First-principles data

MoO2I adsorbed on Mo(110) was studied in rev-vdW-DF2 (remark: a bond is so stretched that an adsorbate may be little more than its pieces; some starts fell apart, so it may be short-lived), where its shortest bond from adsorbate Mo to surface Mo equals 2.42 Å, its shortest bond from adsorbate I to surface Mo equals 2.83 Å, its shortest bond from adsorbate O to surface Mo equals 2.11 Å and its longest Mo-O bond length within the adsorbate equals 2.18 Å.